Calculated properties

According to LC-ωPBE-D3(BJ)/SMD//B3LYP-D4, the aqueous cleavage of the Si-O bond of Si(OH)F2-OSiH3 (a cluster model of SiO2) by water (6 further explicit waters, in pure water, associative path) (remark: this method missed its lab check) has a ΔG of the reactant complex vs. separated reactants (25 °C) of 18.5 kJ mol⁻¹, a free energy of the Si–O bond-forming transition state TS1 relative to the isolated reactants at 25 °C of 31.1 kJ mol⁻¹, a relative Gibbs energy of intermediate 1 (adduct, 25 °C, separated reactants = 0) of 20.0 kJ mol⁻¹, a TS2 free energy referenced to the free reactants (H-transfer step, T = 25 °C) of 18.2 kJ mol⁻¹, a relative free energy at 25 °C of the adduct formed as the second intermediate, with the sum of the isolated reactants set to zero of 11.5 kJ mol⁻¹ and a G(TS3, Si-O breaking + H transfer) − G(separated reactants) at 25 °C of 32.8 kJ mol⁻¹. According to HSE, Ti incorporated on the Al sublattice complexed with C incorporated on the N sublattice (TiAl–CN) in AlN (charge -1, spin 1/2, about Cs symmetry, nucleus: N with 3 Al at 1.85 to 1.86 Å and 1 Ti at 2.10 Å, 2.1 Å from the atom with the most spin) has a ¹⁴N principal hyperfine coupling constant (smallest in magnitude) of -0.46 MHz, a ¹⁴N HFC principal value A_ii (second largest in magnitude) of -4.71 MHz, a ¹⁴N HFC tensor principal value of greatest magnitude of -4.77 MHz and a core-polarization correction to the ¹⁴N Fermi-contact hyperfine coupling of -0.45 MHz. At the RPBE on rescaled r2SCAN geometries level, He trapped at a vacancy of C in Ti2AlC [P63/mmc] (He next to 3 Ti, including the vacancy's formation, He taken from He gas, removed C referred to the pure element) (remark: not checked against measurements) shows a solution energy E_sol excluding zero-point energy of 5.44 eV and a solution energy including r2SCAN zero-point energy of 5.53 eV. At the r2SCAN-D4/SMD//B3LYP-D4 level, the aqueous cleavage of the Si-B bond of SiH2(OH)-BH3⁻ (a cluster model of boron-doped silicon) by HF with H3O⁺ (3 further explicit waters, etchant at 1 mol/L, its parts already together, direct path with no adduct) (remark: this method missed its lab check) shows a ΔG of the reactant complex vs. separated reactants (25 °C) of 7.0 kJ mol⁻¹, a free energy ΔG at 25 °C of the first activated complex, for transfer of H, taking the separated reactants as zero of 49.8 kJ mol⁻¹, a free energy of the intermediate before bond cleavage with respect to the isolated reactants at 25 °C of -15.3 kJ mol⁻¹, a Gibbs energy of the second transition state relative to the separated reactants (Si-F forms, Si-B breaks and 2 H transfers, 25 °C) of -1.5 kJ/mol and a Gibbs free energy change from the separated reactants to the product complex at 25 °C of -99.2 kJ mol⁻¹. At the r²SCAN level, an O-site vacancy (VO) in theta-Al2O3 (oxygen site having 3 aluminum neighbours, mean distance 1.79 Å, excess of spin-up over spin-down worth 0 μB at charge 0 and 1 μB at charge -1) (remark: one charge would lose its carrier to a band; such energies were too low in their lab check) shows a vertical optical transition energy for electron ionization at q = -1 of 1.15 eV and an E_em^vert (h⁺ capture, initial q = -1) of 4.42 eV. According to r²SCAN, Ge incorporated on the Ga sublattice complexed with F incorporated on the N sublattice (GeGa–FN) in GaN (net magnetization 0 μB (q = +3), 1 μB (q = +2)) (remark: one charge is never the lowest (negative U); the pair isn't bound at some charges; one vibration describes it poorly; such values missed their lab check) has a Huang–Rhys factor on the q = +3 potential energy surface, starting from the q = +2 structure of 36, an effective phonon energy ħΩ in charge state +3, along the +3/+2 configuration coordinate of 33 meV and an effective phonon energy ħΩ in charge state +2, along the +3/+2 configuration coordinate of 32 meV. According to PBEsol ΔSCF on r2SCAN geometries, P on S's site next to a vacancy of Mo in 2H-MoS2 [P63/mmc] (2H polytype, at the measured lattice, charge -3, atom: Mo with 5 S at 2.36 to 2.42 Å and 1 P at 2.47 Å, 2.5 Å from the defect) (remark: such values missed their lab check, which had only other elements; an unsure alignment) has an E_B(Mo 3d) − E_B(Mo 3d, perfect crystal) of -1.81 eV. According to G0W0@ωB97X-D3(BJ)//ωB97X-D3(BJ), gaseous XeF3 (name: xenon trifluoride) (remark: not checked against measurements) has a binding energy of occupied level 1, counted from the highest, with levels of like energy grouped of 12.5 eV, a binding energy of occupied level 2, counted from the highest, with levels of like energy grouped of 13.1 eV, a binding energy of occupied level 3, counted from the highest, with levels of like energy grouped of 13.4 eV, a binding energy of occupied level 4, counted from the highest, with levels of like energy grouped of 14.1 eV, a binding energy of occupied level 5, counted from the highest, with levels of like energy grouped of 14.6 eV and a binding energy of occupied level 6, counted from the highest, with levels of like energy grouped of 15.2 eV. According to HSE06 ΔSCF on r2SCAN+rVV10 geometries, a surface Ga atom (bonded to 3 As, and to N of the adsorbate; 0.4 Å below the adsorbate-free surface's top heavy atom) beside intact adsorbed NH3 on bare GaAs(110) surface (θ = 0.74 nm⁻²) (remark: its lab check passed, but had no case like this; its calibration, in a metal, may not carry over) has a Ga 2p3/2 binding energy (referenced to the vacuum level of the adsorbate-free surface, calibrated to one measured line) of 1121.92 eV. According to DD-r2SCAN, Mg on Si's site next to P on C's site in 4H-SiC [P63mc] (on the quasi-cubic site of C and the quasi-cubic site of Si, net spin 2 μB at charge +1 and 1 μB at charge 0) (remark: the spin is unsure; such values missed their lab check) has a luminescence band width at 0 K for capture of an electron by the defect with charge +1 of 0.40 eV. According to DD-PBE0 on HSE06 geometries, N incorporated on the O sublattice complexed with N incorporated on the O sublattice (NO–NO) in A-type La2O3 (charge +2, spin 1, on the O site with 6 La at a mean 2.73 Å and the O site with 4 La at a mean 2.39 Å, about Cs symmetry, nucleus: O with 4 La at 2.36 to 2.42 Å, 3.15 Å from the atom with the most spin, mean of 2 alike) has a ¹⁷O hyperfine coupling (A_xx + A_yy + A_zz)/3 of -1.33 MHz, a ¹⁷O dipolar hyperfine coupling T (A∥ = a_iso + 2T) of -0.77 MHz and a Voronoi atomic spin population ρ of 0.014 electrons. According to HSE06 ΔSCF, an O atom (bonded to 3 Al at 1.73 to 1.88 Å; 1.8 Å from the defect's centre; 4.8 Å into the amorphous Al2O3 from the interface) at an O vacancy (charge +2; 4.2 Å into the amorphous Al2O3 from the interface) in a stack of a-ZrO2 on a-Al2O3 (remark: atoms' shifts narrowly missed their lab check; one small model of the interface; includes a wider rearrangement of the stack) has a defect-induced shift in the O 1s binding energy of the same atom of 0.40 eV. According to optB88-vdW//rev-vdW-DF2, the reaction ZrF4* → ZrF3* + F* on Al-terminated D023-ZrAl3(110) (remark: this method puts whole depositions too far uphill) has a ΔE_rxn (species adsorbed separately) of 0.75 eV. According to r2SCAN+rVV10, the reaction Si-Si + HBr → Si-Br + H-Si of one molecule with one Si-Si bond in hydrogenated amorphous silicon carbide (SiC:H) with 42% H (modelled as Si40C44H60) (at one 2.39 Å bond picked for a low transition state, for a low product and as typical, with the attacked Si bonded to 2 C and 2 Si, and the leaving Si to 1 H, 2 C and 1 Si at angles of 98°, 116° and 116° to the bond) (remark: the glass is a bond-switching model) has a ΔE_ZPE (free gas + empty glass → pre-reactive complex) of 0.05 eV, a ZPE correction to the TS energy (relative to the gas-phase molecule and the empty glass) of -0.03 eV and a ZPVE contribution to the reaction energy ΔE_r (w.r.t. the gas-phase reactant and guest-free glass) of 0.11 eV. According to transition-state theory on r2SCAN+rVV10, a single Al atom adsorbed on clean MgO(100) (remark: this method missed its lab check on barriers) has a Γ_hop per path in the easiest direction at 25 °C of 50000 s⁻¹, a Γ_hop per path in the easiest direction at 100 °C of 1.9e+06 s⁻¹, a Γ_hop per path in the easiest direction at 250 °C of 1.2e+08 s⁻¹ and a Γ_hop per path in the easiest direction at 400 °C of 1.2e+09 s⁻¹. According to HSE06 on r2SCAN+rVV10 geometries, zinc-blende-type GaN alloyed with Sr and Ge at cation fractions of 4.17% and 4.17%, respectively (0 GPa, Ga44Sr2Ge2N48 quasirandom supercell, single configuration) (remark: this method missed its lab check) has a calculated band-gap energy (counting any defect levels) of 2.20 eV.